Q: What does HSE06 give for orthorhombic AlB4Zr (Pmmm) (m/n superlattice, m = 1, n = 1)?
A: The bulk modulus B is 230 GPa.